Calculations on an O atom (bonded to 2 In, 1 Ga and 1 Zn; 3.56 Å from the defect) at an O vacancy (charge 0; the missing O was bonded to 1 In and 2 Zn; nearest metals Zn at 1.2 Å, In at 1.8 Å, Zn at 2.5 Å, Zn at 3.3 Å and Zn at 3.3 Å) in non-crystalline In–Ga–Zn oxide with [In]:[Ga]:[Zn] = 2:1:3 with r²SCAN (remark: such values missed their lab check; a learned potential made the glass) yield a ¹⁷O quadrupole coupling C_Q (eQV_zz/h) of 1.94 MHz and a η (EFG) of 0.69.
With LAK on r²SCAN geometries, we obtain for an O atom (bonded to 3 Zn; 2.85 Å from the defect) at an O vacancy holding one H (charge +1; as H on metal; the missing O was bonded to 3 Zn; nearest metals Zn at 1.7 Å, Zn at 1.8 Å, Zn at 2.7 Å, Zn at 2.9 Å and Zn at 3.2 Å) in non-crystalline In-Zn oxide of metal composition In:Zn = 1:2 (remark: such values missed their lab check; a learned potential made the glass) a ¹⁷O quadrupole coupling C_Q (eQV_zz/h) of 5.07 MHz.
With LAK on r²SCAN geometries, we obtain for an O atom (bonded to 2 Ga and 1 Zn; 3.56 Å from the defect) at interstitial H (charge -1; as H on metal; nearest metals Ga at 1.6 Å, Ga at 2.7 Å, Zn at 2.8 Å, Zn at 3.0 Å and Ga at 3.0 Å) in non-crystalline Ga-Zn oxide of metal composition Ga:Zn = 2:1 (remark: such values missed their lab check; a learned potential made the glass; usually not the lowest form at this charge; includes a lasting rearrangement of the glass) a ¹⁷O quadrupole coupling C_Q (eQV_zz/h) of 4.18 MHz.
Calculations on an O atom (bonded to 2 In and 2 Zn; 3.98 Å from the defect) at an O vacancy holding one H (charge -1; as H on metal; the missing O was bonded to 1 In, 2 Ga and 1 Zn; nearest metals In at 1.6 Å, Ga at 2.0 Å, Ga at 2.1 Å, Zn at 2.7 Å and Ga at 3.5 Å) in non-crystalline In–Ga–Zn oxide with [In]:[Ga]:[Zn] = 2:3:1 with r²SCAN (remark: such values missed their lab check; a learned potential made the glass; it may ionize in a larger cell; metals trap two of the electrons, and in HSE06 such forms are almost never as stable as charge +1) yield a ¹⁷O quadrupole coupling C_Q (eQV_zz/h) of 1.16 MHz and a η (EFG) of 0.02.
Calculations on an O atom (bonded to 1 Ga and 2 Zn; 2.55 Å from the defect) at an O vacancy holding one H (charge -1; as H on metal; the missing O was bonded to 2 In, 1 Ga and 1 Zn; nearest metals In at 1.8 Å, Zn at 1.9 Å, Ga at 2.3 Å, In at 2.6 Å and Zn at 3.0 Å) in amorphous InGaZnO4 with LAK on r²SCAN geometries (remark: such values missed their lab check; a learned potential made the glass; it may ionize in a larger cell; metals trap two of the electrons, and in HSE06 such forms are almost never as stable as charge +1) yield a ¹⁷O quadrupole coupling C_Q (eQV_zz/h) of 5.03 MHz.
With LAK on r²SCAN geometries, we obtain for an O atom (neighbours In at 2.00 Å (which has 4 O), In at 2.12 Å (6 O), In at 2.16 Å (6 O); 2.0 Å from the defect) at an O vacancy (charge +2; the missing O was bonded to 3 In and 1 Zn; nearest metals In at 2.0 Å, Zn at 2.4 Å, In at 2.5 Å, In at 2.6 Å and Zn at 3.2 Å) in non-crystalline In-Zn oxide of metal composition In:Zn = 2:1 (remark: such values missed their lab check; a learned potential made the glass) a ¹⁷O quadrupole coupling C_Q (eQV_zz/h) of 4.90 MHz and a η (EFG) of 0.86.
Calculations on an O atom (bonded to 2 Ga and 1 Zn; 2.84 Å from the defect) at interstitial H (charge -1; as H on metal; nearest metals Zn at 1.7 Å, Ga at 1.7 Å, Zn at 2.8 Å, Ga at 3.1 Å and Ga at 3.1 Å) in amorphous Ga-Zn oxide (Ga:Zn = 5:1) with HSE06 on r²SCAN geometries (remark: such values missed their lab check; a learned potential made the glass; usually not the lowest form at this charge) yield a ¹⁷O quadrupole coupling C_Q (eQV_zz/h) of 6.26 MHz.
Calculations on an O atom (bonded to 1 In and 2 Ga; 3.22 Å from the defect) at interstitial H (charge -1; as a hydroxyl; nearest metals Ga at 2.4 Å, Ga at 2.6 Å, Ga at 2.6 Å, Zn at 2.7 Å and Zn at 2.8 Å) in non-crystalline In–Ga–Zn oxide with [In]:[Ga]:[Zn] = 1:1:4 with HSE06 on r²SCAN geometries (remark: such values missed their lab check; a learned potential made the glass; it may ionize in a larger cell; metals trap two of the electrons, and in HSE06 such forms are almost never as stable as charge +1; includes a lasting rearrangement of the glass) yield a ¹⁷O quadrupole coupling C_Q (eQV_zz/h) of 4.99 MHz.
Calculations on an O atom (bonded to 3 Ga at 1.81 to 2.09 Å) in amorphous Ga2O3 (defect-free, quenched sample 5) with r²SCAN (remark: such values missed their lab check; a learned potential made the glass; the sign means little, as η is near 1) yield a ¹⁷O quadrupole coupling C_Q (eQV_zz/h) of -5.11 MHz and a η (EFG) of 0.91.
Calculations on an O atom (bonded to 2 In and 1 Ga; 3.42 Å from the defect) at an O vacancy (charge +2; the missing O was bonded to 2 Ga and 1 Zn; nearest metals Ga at 2.0 Å, Zn at 2.5 Å, Zn at 3.1 Å, Ga at 3.2 Å and Zn at 3.4 Å) in non-crystalline In–Ga–Zn oxide with [In]:[Ga]:[Zn] = 1:3:6 with LAK on r²SCAN geometries (remark: such values missed their lab check; a learned potential made the glass; includes a lasting rearrangement of the glass) yield a ¹⁷O quadrupole coupling C_Q (eQV_zz/h) of 2.89 MHz.
Calculations on an O atom (bonded to 3 In; to 4 In without the defect; 3.12 Å from the defect) at an O vacancy with one H 3.2 Å away (charge -1; as H on metal; the missing O was bonded to 4 In; the metals nearest to the vacant site are In at 1.8 Å, In at 1.8 Å, In at 2.4 Å, In at 3.8 Å and In at 3.8 Å) in non-crystalline In-Ga oxide of metal composition In:Ga = 3:1 with r²SCAN (remark: such values missed their lab check; a learned potential made the glass; metals trap two of the electrons, and in HSE06 such forms are almost never as stable as charge +1; the sign means little, as η is near 1) yield a ¹⁷O quadrupole coupling C_Q (eQV_zz/h) of -4.30 MHz and a η (EFG) of 0.95.
With LAK on r²SCAN geometries, we obtain for an O atom (bonded to 3 In and 1 Ga; 3.21 Å from the defect) at an O vacancy (charge 0; the missing O was bonded to 2 In and 2 Ga; nearest metals In at 1.7 Å, Ga at 1.7 Å, In at 2.1 Å, Ga at 2.9 Å and Ga at 3.6 Å) in amorphous In-Ga oxide (In:Ga = 2:1) (remark: such values missed their lab check; a learned potential made the glass; includes a lasting rearrangement of the glass) a ¹⁷O quadrupole coupling C_Q (eQV_zz/h) of 2.87 MHz.
Calculations on an O atom (bonded to 2 In and 2 Ga; 3.82 Å from the defect) at an O vacancy holding two H (charge +2; as one H on metal and a hydroxyl; the missing O was bonded to 2 In and 2 Ga; nearest metals Ga at 1.7 Å, In at 2.3 Å, In at 2.4 Å, Ga at 2.6 Å and In at 3.5 Å) in non-crystalline In–Ga–Zn oxide with [In]:[Ga]:[Zn] = 3:2:1 with LAK on r²SCAN geometries (remark: such values missed their lab check; a learned potential made the glass) yield a ¹⁷O quadrupole coupling C_Q (eQV_zz/h) of -2.90 MHz.
With r²SCAN, we obtain for an O atom (neighbours Ga at 1.97 Å (which has 5 O), In at 2.13 Å (6 O), In at 2.13 Å (6 O), In at 2.60 Å (5 O); 2.71 Å from the defect) at an O vacancy holding two H (charge 0; as two H on metals; the missing O was bonded to 4 In; nearest metals In at 2.1 Å, In at 2.2 Å, In at 2.4 Å, In at 2.6 Å and In at 3.8 Å) in non-crystalline In–Ga–Zn oxide with [In]:[Ga]:[Zn] = 3:1:1 (remark: such values missed their lab check; a learned potential made the glass; the structure isn't a minimum in HSE06) a ¹⁷O quadrupole coupling C_Q (eQV_zz/h) of 2.88 MHz and a η (EFG) of 0.55.
With HSE06 on r²SCAN geometries, we obtain for an O atom (bonded to 2 In and 1 Ga at 1.79 to 2.15 Å) in non-crystalline In–Ga–Zn oxide with [In]:[Ga]:[Zn] = 4:1:1 (defect-free, quenched sample 6) (remark: such values missed their lab check; a learned potential made the glass) a ¹⁷O quadrupole coupling C_Q (eQV_zz/h) of 4.69 MHz.
With HSE06 on r²SCAN geometries, we obtain for an O atom (bonded to 1 In and 2 Ga at 1.82 to 2.13 Å) in non-crystalline In-Ga oxide of metal composition In:Ga = 1:5 (defect-free, quenched sample 4) (remark: such values missed their lab check; a learned potential made the glass) a ¹⁷O quadrupole coupling C_Q (eQV_zz/h) of 5.16 MHz.